DFT results

a-InGaZnO₄ (cooling rate 270 K/ps), O atom (bonded to 2 Ga and 1 Zn; 3.02 Å from the defect) at interstitial H (charge -1; as H on metal; nearest metals Zn at 1.7 Å, In at 1.9 Å, Zn at 2.6 Å, Ga at 2.8 Å and Ga at 3.0 Å) by r²SCAN (remark: such values missed their lab check; a learned potential made the glass; usually not the lowest form at this charge) → quadrupole coupling C_Q of ¹⁷O 5.09 MHz, field-gradient asymmetry η 0.64
amorphous In-Ga-Zn oxide (In:Ga:Zn = 2:3:1), O atom (neighbours Ga at 1.84 Å (which has 4 O), Ga at 1.84 Å (4 O), Zn at 2.21 Å (4 O); 2.7 Å from the defect) at an O vacancy holding one H (charge +1; as H on metal; the missing O was bonded to 1 In and 2 Ga; nearest metals Ga at 2.0 Å, In at 2.0 Å, Ga at 2.4 Å, Ga at 3.5 Å and Zn at 3.5 Å) by HSE06 on r2SCAN geometries (remark: such values missed their lab check; a learned potential made the glass) → quadrupole coupling C_Q of ¹⁷O 4.97 MHz, field-gradient asymmetry η 0.58